fluorinated β-Ga2O3(010), with 11.6 F per nm², ligand transfer F* + Al(CH3)3 → CH3* + AlF(CH3)2, which hands CH3 to a top Ga atom (originally bonded to 3 F and 2 O; already with 2 CH3 in place of as many F; already 2.8 Å from its original site), 1.37 nm² cell
functional: r2SCAN+rVV10
remark: not checked against measurements; the surface is metastable, as it has a lower form
adsorption energy before reaction (negative if bound): -1.43 eV